{"formula": "beta-ZrSi", "sg": "Cmcm", "case": "(010) surface", "xc": "DFT-r2SCAN", "adsorption energy of whole CH4 in r2SCAN [eV]": -0.24}
{"formula": "TbNiGe", "sg": "Pnma", "case": "(101) surface", "xc": "DFT-r2SCAN", "adsorption energy of whole CH4 in r2SCAN [eV]": -0.25}